Calculated properties

| formula | symmetry | method | Re ε_r at 633 nm wavelength | Im(ε) at 633 nm |
|---|---|---|---|---|
| Ba2Mo2N5 | C2/m, #12 | r2SCAN | 8.8 | 5.7 |
| LaCoC2 | Amm2, #38 | r2SCAN | 8.6 | 13 |
| Mg2Ni3Rh | R-3m | r2SCAN | -8.4 | 19 |
| ScRu2Sn2 | Pmmn | r2SCAN | 0.69 | 17 |
| Y3AlC | Pm-3m, #221 | r2SCAN | 12 | 15 |
| BaSrCa4 | F-43m, #216 | r2SCAN | -8.8 | 6.4 |
| Rh6IrPd | P4/mmm | r2SCAN | -37 | 31 |
| Rh2Ta9S6 | P-62m, #189 | r2SCAN | 4.6 | 21 |
| V5Mo2Al | I4/mmm, #139 | r2SCAN | -0.74 | 24 |
| Sc5GeTe5 | C2/m, #12 | r2SCAN+rVV10 | 10 | 10 |
| SrCaSn6 | P-6m2, #187 | r2SCAN | -16 | 26 |
| LaMg2GaSi | I4mm, #107 | r2SCAN | 1.0 | 19 |
| MgHfPt | P4/nmm, #129 | r2SCAN | -6.7 | 25 |
| Mg2InAl | Pmmm | r2SCAN | -31 | 33 |
| CaIrGa2Al2 | Pmma, #51 | r2SCAN | 17 | 28 |
| Ca2Pt3AgGa4 | P-4m2, #115 | r2SCAN | -13 | 12 |
| CuSb | Cmcm, #63 | r2SCAN | -9.4 | 11 |
| Mg3Pt2Hg | P4/mmm, #123 | r2SCAN | -17 | 15 |
| Ca3AuIn2 | P4/mmm | r2SCAN | -8.6 | 7.4 |
| ScCoRh2B | P4/mmm, #123 | r2SCAN | 13 | 27 |
| LaY3Cu2 | P4/mmm, #123 | r2SCAN | -7.6 | 13 |
| Ca2Au3Ga4Bi | P-4m2 | r2SCAN | -7.8 | 19 |
| Sr2Zn5Ga3 | P-4m2, #115 | r2SCAN | -5.3 | 25 |
| SrMgIn3 | I-4m2, #119 | r2SCAN | 0.11 | 30 |
| Rh5Ir4Zn | P4/mmm, #123 | r2SCAN | -26 | 38 |
| SrAuZn3 | I4mm, #107 | r2SCAN | -18 | 14 |
| Cr3NiSb4 | P-3m1, #164 | r2SCAN | 3.7 | 17 |
| Eu3Ga8 | Immm, #71 | r2SCAN | 3.5 | 24 |
| Pd5Au2Zn2 | C2/m, #12 | r2SCAN | -8.2 | 19 |
| Ti2VPtC | P4/mmm | r2SCAN | 6.6 | 24 |
| Pt7InGe2 | I4/mmm | r2SCAN | -5.0 | 26 |
| Mg4Pt2GaSi | P-6m2, #187 | r2SCAN | 4.7 | 18 |